DFT results

reaction Ru(CH2CHCH2)2(cod)(g) + 39 O3(g) → Ru(s) + 14 CO2(g) + 39 O2(g) + 11 H2O(g), cod: 1,5-cyclooctadiene | ωB97M-V with measured sublimation enthalpies (remark: this method missed its lab check) | heat of reaction at 298 K (ΔH) -159.30 eV
reaction MoCl4(g) + CH3OH(g) → Mo(s) + CO(g) + 4 HCl(g) | ωB97M-V with measured sublimation enthalpies (remark: this method missed its lab check) | heat of reaction at 298 K (ΔH) 0.45 eV
the reaction Rh(acac)3(g) + 9 Zn(C2H5)2(g) → Rh(s) + 9 Zn(g) + 45/2 C2H4(g) + 6 CO(g) + 21/2 H2(g), acac: acetylacetonate | ωB97M(2) with measured sublimation enthalpies (remark: the same calculation in ωB97M-V missed its lab check) | heat of reaction at 298 K (ΔH) 26.28 eV
reaction IrH(PF3)4(g) + 9/4 O2(g) → Ir(s) + 4 POF3(g) + 1/2 H2O(g) | CCSD(T) with measured sublimation enthalpies | heat of reaction at 298 K (ΔH) -11.23 eV